First-principles data

Mn2Ir4Al3 (I4/mmm)
functional: DFT (r2SCAN)
magnetic moment: 0.00 Bohr magnetons per atom

LiBeP (P4/nmm)
functional: DFT (r2SCAN)
mass density: 1.99 g/cc
energy relative to competing phases: -127 meV atom⁻¹
cohesion energy: 3.59 eV per atom
experiment: density 1.98 g/cm³ (anti-PbFCl type)

Ta4Cr5B8 (I4/m), no spin
functional: DFT (r2SCAN)
formation energy per atom: -0.49 eV per atom

Sb2B4O8(C2O4) (P-1)
functional: r2SCAN+rVV10
formation energy per atom: -1.89 eV per atom

V9Ni2Si (P-3c1), double counting: fixed, bands: r2scan, kelvin: 600
functional: r2SCAN+DMFT at 600 K with a fixed double counting, paramagnetic
gap in the paramagnetic DMFT spectral function: 0.0 eV
DMFT mass renormalization: 1.25
electronic specific heat coefficient γ per formula unit from dynamical mean-field theory: 36.1 mJ/(mol K²)
largest PM-state long-lived site magnetic moment along one axis calculated with DMFT: 0.21 μ_B
maximum DMFT instantaneous local moment √⟨m_z²⟩: 1.85 μ_B

Sr2Zr2N2S3 (C2/m)
functional: DFT (r2SCAN)
formation energy per atom: -2.03 eV per atom

Si4C4HF (P3m1)
functional: DFT (r2SCAN)
magnetic moment: 0.00 Bohr magnetons per atom

HgP2 (P63/mmc)
functional: r2SCAN+rVV10
shear elastic modulus: 19 GPa
Young's modulus: 47 GPa